Simulation summary

[r2SCAN] hexagonal Zr3Cu2AuAl3 (space group No. 189): elastic constant (C11) = 224 GPa, elastic constant (C12) = 76.3 GPa, elastic constant (C13) = 102 GPa, elastic constant (C33) = 210 GPa, elastic constant (C44) = 99.4 GPa
[r2SCAN] Ca2BiGaO6 (space group P21/c): elastic constant (C44) = 94.2 GPa, elastic constant (C55) = 70.2 GPa, elastic constant (C66) = 69.3 GPa, elastic constant (C15) = 4.0 GPa, elastic constant (C25) = 10.6 GPa, elastic constant (C35) = -12.9 GPa
[r2SCAN] orthorhombic MgPd4Pt (space group No. 65): elastic constant (C11) = 214 GPa, elastic constant (C12) = 149 GPa, elastic constant (C13) = 146 GPa, elastic constant (C22) = 220 GPa, elastic constant (C23) = 150 GPa, elastic constant (C33) = 213 GPa
[r2SCAN] Mn3PdP2 (space group Pmc21): elastic constant (C44) = 50.5 GPa, elastic constant (C55) = 47.1 GPa, elastic constant (C66) = 48.3 GPa
[r2SCAN] tetragonal Sr2Rh4Sn3Sb (space group No. 115): elastic constant (C11) = 143 GPa, elastic constant (C12) = 68.7 GPa, elastic constant (C13) = 86.3 GPa, elastic constant (C33) = 133 GPa, elastic constant (C44) = 33.7 GPa, elastic constant (C66) = 31.0 GPa
[r2SCAN] hexagonal CaRh6Bi4 (space group No. 187): elastic constant (C11) = 180 GPa, elastic constant (C12) = 122 GPa, elastic constant (C13) = 108 GPa, elastic constant (C33) = 171 GPa, elastic constant (C44) = 31.8 GPa
[r2SCAN] NiPdZn4 (space group C2/m): elastic constant (C46) = 0.9 GPa
[r2SCAN] orthorhombic SrMgInAl2 (space group No. 44): elastic constant (C44) = 41.4 GPa, elastic constant (C55) = 44.7 GPa, elastic constant (C66) = 33.9 GPa
[r2SCAN] orthorhombic MgAlTiS4 (space group No. 74): elastic constant (C11) = 140 GPa, elastic constant (C12) = 38.3 GPa, elastic constant (C13) = 69.2 GPa, elastic constant (C22) = 138 GPa, elastic constant (C23) = 72.5 GPa, elastic constant (C33) = 116 GPa
[r²SCAN+rVV10] triclinic C12H12N2O16Yb2 (space group No. 2): elastic constant (C24) = 6.9 GPa, elastic constant (C25) = -14.9 GPa, elastic constant (C26) = -14.4 GPa, elastic constant (C34) = 3.0 GPa, elastic constant (C35) = -20.7 GPa, elastic constant (C36) = 9.3 GPa
[r2SCAN] tetragonal TaNb2B2 (space group No. 127): elastic constant (C11) = 528 GPa, elastic constant (C12) = 111 GPa, elastic constant (C13) = 138 GPa, elastic constant (C33) = 464 GPa, elastic constant (C44) = 198 GPa, elastic constant (C66) = 162 GPa
[r2SCAN] tetragonal YTaRu2 (space group No. 123): elastic constant (C11) = 335 GPa, elastic constant (C12) = 97.3 GPa, elastic constant (C13) = 117 GPa, elastic constant (C33) = 253 GPa, elastic constant (C44) = 66.3 GPa, elastic constant (C66) = 65.3 GPa
[r2SCAN] Sr2YCu2AlO7 (space group Ima2): elastic constant (C11) = 173 GPa, elastic constant (C12) = 74.4 GPa, elastic constant (C13) = 70.9 GPa, elastic constant (C22) = 252 GPa, elastic constant (C23) = 89.9 GPa, elastic constant (C33) = 277 GPa
[r2SCAN] delafossite CuInO2 (space group R-3m): elastic constant (C11) = 190 GPa, elastic constant (C12) = 81.0 GPa, elastic constant (C13) = 110 GPa, elastic constant (C33) = 349 GPa, elastic constant (C44) = 18.7 GPa, elastic constant (C14) = 0.0 GPa
[r2SCAN] YRu2CP (space group Cmcm): elastic constant (C44) = 66.1 GPa, elastic constant (C55) = 100 GPa, elastic constant (C66) = 80.6 GPa
[r2SCAN] tetragonal BiGaRuO6 (space group No. 102): elastic constant (C11) = 216 GPa, elastic constant (C12) = 147 GPa, elastic constant (C13) = 128 GPa, elastic constant (C33) = 429 GPa, elastic constant (C44) = 92.8 GPa, elastic constant (C66) = 177 GPa